Computed values

HSE06 gives tetragonal GaPt$_2$I$_7$ [I4$_1$] a computed minimum vertical gap between the valence and conduction bands of 1.91 eV. HSE06 predicts that rhombohedral BiSn$_3$Cs$_3$ [R3c] has a computed minimum vertical gap between the valence and conduction bands of 1.60 eV. HSE06 gives triclinic Ta$_2$Sr$_2$Ba$_4$O$_{11}$ [P1] a computed minimum vertical gap between the valence and conduction bands of 5.15 eV, a mass density of 6.62 g cm⁻³ and an energy relative to competing phases of -8 meV atom⁻¹. HSE06 gives Rb2AgAuF8 [Fmmm] a computed minimum vertical gap between the valence and conduction bands of 3.46 eV.